Calculations on a two-dimensional crystal of monoclinic ordered MoS₀.₅Te₁.₅ (C2/m, No. 12) (1 layer thick) with r2SCAN (remark: doubtful) yield an ionization energy of 5.39 eV.

With PET-OMat-S (machine-learned potential), we obtain for monoclinic Ga₂CoY₂ (C2/m, No. 12) a bulk modulus B_0 of 78 GPa.